First-principles data

| crystal | space group | case | theory | remark | result |
|---|---|---|---|---|---|
| InGaAlN3 | P3m1 | - | LDA | - | reciprocal of the direction-averaged inverse hole effective mass 0.700 m₀ |
| thiogallate-type cadmium thioaluminate | - | ε_biax = +2.4% in the (110) plane | r2SCAN | doubtful | reciprocal of the direction-averaged inverse hole effective mass 1.579 m₀ |
| BaAlSiH | P3m1 | +1% biaxial strain in the (0001) plane | revPBE | - | reciprocal of the direction-averaged inverse hole effective mass 0.674 m₀; energy difference ΔE with respect to the unstrained lattice 1.557 meV per atom; average of the two in-plane principal stresses (tension taken as positive) 1.271 GPa |
| SnSSe | P3m1 | - | PBE+D3(BJ) | doubtful | reciprocal of the direction-averaged inverse hole effective mass 0.669 m₀ |